Simulation summary

Task: estimate the r2SCAN+rVV10 result for the Br2/monoclinic HfO2(-111) adsorption system, bare surface (coverage 0.76 per nm², reacted: split into Br (on Hf) and Br (on O), 1 Br-Br bond opened) (remark: not checked against measurements; other products may be lower).
Answer: reactive adsorption energy E_ads vs. gas-phase adsorbate (more negative = stronger binding) -1.19 eV

Q: What does DFT-r2SCAN give for tantalum in an interstitial position in zircon (ZrSiO4) (remark: this charge state isn't settled)?
A: The nearest-neighbour Ta–O distance, charge state +5 is 1.81 Å, the nearest-neighbour Ta–O distance, charge state +4 is 1.96 Å, the nearest-neighbour Ta–O distance, charge state +3 is 2.01 Å, the nearest-neighbour Ta–O distance, charge state +2 is 2.09 Å, the nearest-neighbour Ta–O distance, charge state +1 is 2.14 Å and the nearest-neighbour Ta–O distance, charge state 0 is 2.18 Å.

Task: estimate the rev-vdW-DF2 result for the reaction Ni(CH2CHCH2)2* → Ni(CH2CHCH2)* + CH2CHCH2* on Si-terminated NiSi2(111) precovered with 5.2 I per nm² (1.15 nm² cell) (remark: this method missed its lab check on clean surfaces' barriers).
Answer: forward activation barrier from the adsorbed reactant 0.22 eV, transition-state energy relative to the gas-phase reactant -1.58 eV and difference in gas-referenced transition-state energy between the covered and clean surfaces (covered − clean) 1.15 eV

Q: What does DFT-r2SCAN give for an O atom (bonded to 2 In and 1 Zn; to 3 In and 1 Zn without the defect; 3.50 Å from the defect) at an O vacancy (charge +2; the missing O was bonded to 2 In and 2 Zn; nearest metals Zn at 2.2 Å, In at 2.3 Å, In at 2.5 Å, Zn at 2.5 Å and In at 3.4 Å) in amorphous In-Ga-Zn oxide (In:Ga:Zn = 10:1:1) (remark: such values missed their lab check; a learned potential made the glass)?
A: The electric quadrupole coupling constant C_Q of the O-17 nucleus is 4.04 MHz and the EFG asymmetry parameter η is 0.10.

Task: estimate the ωB97M-V//r2SCAN+rVV10 result for the ligand transfer F* + Si(CH3)4 → CH3* + SiF(CH3)3, which hands CH3 to a top Zr atom (originally bonded to 6 F) on amorphous ZrF4 (1.39 nm² cell) (remark: not checked against measurements; one site of one small amorphous model).
Answer: initial-state adsorption energy E_ads (negative values indicate binding) -0.50 eV, reaction energy from the separated reactants to the separated products 0.78 eV, ΔE_rxn (separated reactants → adsorbed products, before desorption) -0.20 eV and desorption energy of the volatile product 0.98 eV

Q: What does ωB97X-D3(BJ) give for the gas-phase protolysis Ru(acac)2(CO)2 + N2H4 → Ru(NH2NH)(acac)(CO)2 + Hacac (Hacac: acetylacetone (enol), acac: acetylacetonate)?
A: The length of the new hydrogen–oxygen bond in the second reaction product is 1.01 Å and the Mayer's bond order for the new hydrogen-oxygen bond in the second-listed product is 0.86.

Q: What does r2SCAN+rVV10 give for the reaction O-H* + LaCp3 → O-La(C5H5)2* + CpH (first ligand exchange) on hydroxylated α-Al2O3(0001), with 15.3 bridging OH per nm² (1.37 nm² cell)?
A: The calculated thin-slab band gap with surface states for the starting surface is 4.97 eV, the calculated electronic gap of the thin slab model with its surface states in the TS structure is 3.49 eV and the calculated post-reaction bandgap of the thin slab with surface states included and any volatile product desorbed is 3.40 eV.

Task: estimate the BEEF-vdW on rescaled rev-vdW-DF2 geometries result for Mg in place of one Zr atom 1.1 Å below the Si-terminated ZrSi2(021) surface (axes c < a < b) (remark: the same calculation in rev-vdW-DF2 missed its lab check on pure metals).
Answer: substitution energy E_sub (Mg on the Zr site, elemental solid reference states) 2.18 eV and energy of the impurity at this site relative to the same kind of site 4.6 Å deep (negative means more stable here) -0.90 eV

Q: What does HSE06 on r2SCAN geometries give for a Ga atom (bonded to 4 O; 2.85 Å from the defect) at interstitial H (charge -1; as H on metal; nearest metals Ga at 1.5 Å, Ga at 2.7 Å, Ga at 2.8 Å, Ga at 2.9 Å and Ga at 3.1 Å) in non-crystalline In-Ga oxide of metal composition In:Ga = 1:5 (remark: such values missed their lab check; a learned potential made the glass; usually not the lowest form at this charge)?
A: The nuclear quadrupole coupling constant C_Q of ⁷¹Ga is 23.3 MHz.

Q: What does DD-RSH-CAM give for palladium in an interstitial position in monoclinic Al7GaN8 (No. 8) (ordered phase of the alloy) (remark: a lower state may be missing; a further charge may be stable; this method missed its lab check)?
A: The lowest value of q among the stable charge states is -2 e.

Q: What does r2SCAN ΔSCF on r2SCAN+rVV10 geometries give for an N atom (bonded to 2 C and Hf) of intact adsorbed Hf(NEtMe)4 on clean Mo(110) surface (θ = 0.65 nm⁻²) (remark: not checked against measurements; the hole is probably overscreened in this small cell; a charge-transfer final state, so the main line may lie higher)?
A: The core-level N 1s binding-energy shift (relative to N bonded to 2 C and Hf in gaseous Hf(NEtMe)4, after adding the adsorbate-free surface's work function) is 0.03 eV and the final-state (screening) part of the N 1s shift (relative to N bonded to 2 C and Hf in gaseous Hf(NEtMe)4, after adding the adsorbate-free surface's work function) is -1.60 eV.

Task: estimate the r2SCAN+rVV10//rev-vdW-DF2 result for the reaction Ru(dmbd)(CO)3* → Ru(CH3C(CH2)C(CH2)CH2)(CO)3* + H* on Al-terminated RuAl(100) precovered with 1.9 CH3CH(CH2)CH3 per nm² (1.61 nm² cell, dmbd: 2,3-dimethylbutadiene) (remark: the same calculation in rev-vdW-DF2 missed its lab check on clean surfaces' barriers; any barrier to entering the layer is left out; DFT didn't follow the whole path).
Answer: transition-state energy relative to the gas-phase reactant -0.21 eV

Q: What does HSE06 on r2SCAN+rVV10 geometries give for wurtzite Al0.67Sc0.33N with 8.33% Hf on the cation sublattice and 8.33% C on the anion sublattice (zero external stress, single Al28Sc16Hf4C4N44 SQS cell, lowest-lying free (unconstrained) switching path found, 48-f.u. cell) (remark: not checked against measurements)?
A: The energy barrier for polarization reversal is 45.7 meV per formula unit.

Task: estimate the r2SCAN on r2SCAN+rVV10 geometries result for the reaction Si-O + H2S → Si-SH + H-O of one molecule with one Si-O bond in amorphous HfSiO4 (at one 1.61 Å bond picked for a low transition state and for a low product, with the attacked Si bonded to 4 O, and the leaving O to 1 Si and 1 Hf at an angle of 137° to the bond) (remark: barely checked against measurements; a learned potential made the glass; other bonds change too; probably about 0.2 eV too low, to judge by coupled cluster on molecules; the search is unsure in glasses with a metal; the highest of 2 saddles; includes the molecule's move from another atom, where it may react more easily; the attacked bond doesn't fully break; a higher saddle may lie on the way).
Answer: E_TS − E(lowest state of the molecule beside the bond) 0.58 eV

Q: What does DFT-r2SCAN give for Ga on In's site next to interstitial O in bixbyite In2O3 (Ia-3) (charge +1, C1 symmetry)?
A: The d(O–O) at the defect is 1.353 Å and the net spin magnetic moment is 1 Bohr magnetons.

Q: What does ωB97M-V/SMD//B3LYP-D4 give for the Si(OSiH3)(OH)2-OH cluster (model of SiO2) at the intermediate of its aqueous Si-O bond cleavage by water with help from H3PO4 (3 further explicit waters, etchant at 1 mol/L, associative path; at this point: adduct)?
A: The Wiberg bond index (WBI) for the Si-O bond to the departing group is 0.40, the q_IAO(central Si) is 1.90 e and the IAO charge on the leaving O is -0.69 e.

Task: estimate the harmonic transition-state theory on r2SCAN+rVV10//rev-vdW-DF2 result for the reaction Ru(dmbd)(CO)3* → Ru(CH3C(CH2)C(CH2)CH2)(CO)3* + H* on Ru(10-15) precovered with 5.9 CO per nm² (1.69 nm² cell, dmbd: 2,3-dimethylbutadiene) (remark: the same calculation in rev-vdW-DF2 missed its lab check on clean surfaces' barriers; may be too fast, as any rise to the separated fragments isn't counted).
Answer: 200 °C forward rate constant, log10(k/s⁻¹) 9.9, 300 °C forward rate constant, log10(k/s⁻¹) 10.4 and 400 °C forward rate constant, log10(k/s⁻¹) 10.7

Q: What does r2SCAN on r2SCAN+rVV10 geometries give for the reaction Ge-O + NH3 → Ge-NH2 + H-O of one molecule with one Ge-O bond in a-GeO2 (single reaction site picked for a low TS: breaking bond 1.75 Å, first shell of attacked Ge 4 O, first shell of leaving O 2 Ge, angle at leaving atom 160°) (remark: barely checked against measurements; a learned potential made the glass; probably about 0.2 eV too low, to judge by coupled cluster on molecules; the product is barely a minimum)?
A: The TS energy (relative to the isolated molecule and bare glass) is -0.02 eV and the E_TS − E(lowest state of the molecule beside the bond) is 0.95 eV.

Task: estimate the LAK on r2SCAN geometries result for an O atom (bonded to 2 Ga and 1 Zn; 3.52 Å from the defect) at interstitial H (charge -1; as a hydroxyl; nearest metals Zn at 2.3 Å, Ga at 2.5 Å, Ga at 3.1 Å, Zn at 3.4 Å and Ga at 3.4 Å) in non-crystalline Ga-Zn oxide of metal composition Ga:Zn = 2:1 (remark: such values missed their lab check; a learned potential made the glass; metals trap two of the electrons).
Answer: electric quadrupole coupling constant C_Q of the O-17 nucleus 5.07 MHz

Q: What does LAK on r2SCAN geometries give for a Zn atom (bonded to 4 O; 2.13 Å from the defect) at an O vacancy (charge +2; the missing O was bonded to 1 Ga and 3 Zn; nearest metals Zn at 2.0 Å, Zn at 2.1 Å, Zn at 2.1 Å, Ga at 2.5 Å and Zn at 3.2 Å) in a-InGaZnO (In:Ga:Zn = 1:3:6) (remark: such values missed their lab check; a learned potential made the glass)?
A: The nuclear quadrupole coupling constant C_Q of ⁶⁷Zn is -12.8 MHz.

Task: estimate the r2SCAN+rVV10 result for a free-standing (11-20) film of 4 cation layers cut from α (corundum, R-3c) Ga2O3 (indexed on a 5.0 × 5.0 × 13.4 Å cell, bare) (remark: not checked against measurements).
Answer: surface stress f along the 5.33 Å cell axis (f > 0 for tension) 1.41 N/m and in-plane surface stress normal to the 5.33 Å lattice vector (positive = tensile) 3.76 N/m

Task: estimate the PBEsol on r2SCAN+rVV10 geometries result for ferroelectric orthorhombic (Pca2_1) Hf0.5Zr0.5O2(111) sandwiched between short-circuited Rh(111) electrodes (6 cation planes thick, ordered alloy, fcc Rh strained to fit the film, abrupt single-domain model, polarization counted from cubic fluorite, polarized from bottom to top, with one O vacancy just under cation plane 3 from the bottom (by its place in the cubic fluorite), on a site that is threefold in the bulk, one per 45 Å², neutral cell) (remark: not checked against measurements; includes a local reversal of the film's polarization; the defect may be spread over several sites; includes a change in the film far from the defect; includes a slide or shear of the stack; includes the electrode's rearranging).
Answer: vacancy formation energy E_f (O2 reference at 0 K, no correction) 4.33 eV

Q: What does DFT-r2SCAN give for an O atom (bonded to 4 Zn; 3.18 Å from the defect) at an O vacancy holding one H (charge +1; as H on metal; the missing O was bonded to 1 Ga and 2 Zn; nearest metals Ga at 1.8 Å, Zn at 2.1 Å, Zn at 2.8 Å, Zn at 3.2 Å and Zn at 3.3 Å) in a-InGaZnO (In:Ga:Zn = 1:1:4) (remark: not checked against measurements; a learned potential made the glass; without the cell's charged background, about 0.2 eV higher per unit of positive charge; with the core hole its sign may differ)?
A: The initial-state O 1s binding energy relative to the average for oxygen in the defect-free film is 0.24 eV and the initial-state O 1s core-level binding energy shift relative to the same atom in the defect-free structure is 0.16 eV.

Task: estimate the rev-vdW-DF2//r2SCAN+rVV10 result for the etch step F(g) → F (on the site's own C), with the surface's C-C parted (the first reaction of F• near the C-C back bond of (*C)2(*CF)CF) on 2×1 dimer-reconstructed diamond(100) surface, one F per dimer atom (simulation cell with a 1.01 nm² cross-section parallel to the surface) (remark: r2SCAN+rVV10 missed its lab check on barriers; another bond may react more easily; semilocal DFT tends to lower or remove radicals' barriers).
Answer: intrinsic activation energy (relative to the adsorbed reactant) 2.16 eV, energy of the TS referenced to the separated reactants 2.00 eV and reverse barrier 0.83 eV

Task: estimate the DD-RSH-CAM result for silicon in an interstitial position in tetragonal AlInP2 (No. 115) (remark: a lower state may be missing; a charge may not be stable; this method missed its lab check).
Answer: lowest value of q among the stable charge states -2 e

Q: What does transition-state theory on r2SCAN+rVV10 give for one HF molecule in densified amorphous SiO2 (at one cell's bottleneck, in a ring of 9 Si and 9 O atoms, centred 1.9 Å from the nearest atom of the undisturbed glass, closest contact H to O 1.55 Å) (remark: not checked against measurements; the glass is a bond-switching model; may hold only below about 10^4 Pa; a lower path may be missing; uncertain by an order of magnitude or more; a real film may be far more permeable)?
A: The decimal logarithm of the permeability P (mol m⁻¹ s⁻¹ Pa⁻¹) of that simulation cell in the dilute-gas limit at 25 °C is -25.3.

Q: What does DFT-HSE06 give for the complex formed by indium-site beryllium and antisite phosphorus on the indium sublattice in zincblende InP (lowest-energy structure taken separately for each charge)?
A: The ε(+/0) − E_v is 1.14 eV, the pressure coefficient of ε(+1/0) − E_V is 16 meV/GPa and the pressure coefficient of the (+1/0) transition level relative to the conduction band, as depth below the CBM is 73 meV/GPa.

Task: estimate the r2SCAN+rVV10 result for SiMe2(NMe2)2 adsorbed on bare Al(111) (molecularly adsorbed at 0.91 per nm²) (remark: some Bader basins are ill defined).
Answer: sum of the net atomic Bader charges over the adsorbate -0.14 e

Task: estimate the r2SCAN+rVV10//rev-vdW-DF2 result for CHOH adsorbed on the MeCp-precovered Rh(111) surface (1.9 MeCp/nm²) (1.57 nm² of surface per periodic cell) (remark: the same calculation in rev-vdW-DF2 missed its lab check on clean surfaces; the slab's lower magnetic state isn't used).
Answer: ΔE_form with CH4, H2O and H2 gases as the energy reference 1.30 eV

Q: What does r2SCAN molecular dynamics give for the recoil ejection of TiO from the surface of TiN(100), N→O substituted (5.6 nm⁻²), from the bare surface (Ti at z_top − 0.27 Å (z_top = highest atom), TiO kicked as one unit along the outward normal with its shared ligands, bonded to the surface via 3 Ti-N, 1 Ti-O and 4 O-Ti, A = 0.71 nm², T = 0 K, 11.17 eV recoil, single trajectory)?
A: The kinetic energy of TiO along the surface normal at t = 101.69 fs is 1.00 eV, the kinetic energy of TiO along the surface normal at t = 132.32 fs is 0.80 eV and the kinetic energy of TiO along the surface normal at t = 166.22 fs is 0.75 eV.

Task: estimate the r2SCAN on PBEsol geometries result for a-Ti60Si15O25 (amorphized by a melt-quench cycle) (remark: a learned potential made the glass).
Answer: N(E_F) 0.63 states/(eV atom)

Task: estimate the r2SCAN-D4//ωB97X-D3(BJ) result for the gas-phase ligand-exchange reaction GeH4 + Al(C2H5)3 → GeH3CH2CH3 + AlH(C2H5)2 (remark: not checked against measurements).
Answer: ΔH_rxn at 298 K 10.7 kJ mol⁻¹